Simulation summary

formula & method & remark & r(Si···F) of the scissile bond in the transition structure [Å] & magnitude of the imaginary frequency at the transition state in the rigid-slab approximation [cm⁻¹] & net adsorbate charge at the transition state from Bader analysis [e] & ZPE difference between transition state and initial state [eV] \\
\hline
dissociation of adsorbed SiF₂ into SiF* and F* on Si-terminated t-WSi₂(112) (tetragonal) & rev-vdW-DF2 & the surface itself rearranges & 1.72 & 23 & -0.34 & -0.02 \\
the reaction SiFN(CH3)2* → SiN(CH3)2* + F* on Ni/Si-terminated NiSi(111) & rev-vdW-DF2 & - & 1.72 & 37 & -0.12 & -0.04 \\
the reaction SiF2N(CH3)2* → SiFN(CH3)2* + F* on Co/Si-terminated CoSi(100) & rev-vdW-DF2 & - & 2.19 & 153 & -0.43 & -0.03 \\
SiF₃CH₃(a) → SiF₂CH₃(a) + F(a) on the Si-terminated (101̄2) face of NbSi₂ & rev-vdW-DF2 & - & 1.77 & 78 & -0.33 & -0.03 \\
the reaction SiF3* → SiF2* + F* on Rh(211) & rev-vdW-DF2 & - & 2.34 & 217 & -0.19 & -0.05 \\
elementary step SiClF₃* → SiClF₂* + F* on Si-terminated MoSi₂(101̄1) (hexagonal phase) & rev-vdW-DF2 & - & 1.73 & 105 & -0.40 & -0.04 \\
SiFCH₃(a) → SiCH₃(a) + F(a) on the Si-terminated (101̄2) face of TaSi₂ & rev-vdW-DF2 & the surface itself rearranges & 2.20 & 118 & -0.56 & -0.03 \\
SiFCH₃(a) → SiCH₃(a) + F(a) on the Si-terminated (110) face of Mo₃Si & rev-vdW-DF2 & - & 1.79 & 90 & -0.36 & -0.02 \\